Computed values

compound	space group	method	enthalpy of mixing ΔH_mix from the I-4m2 end members InSi2NbO8 and InGe2NbO8 [meV atom⁻¹]
InSiGeNbO8	I-4m2	DFT-PBEsol	7.727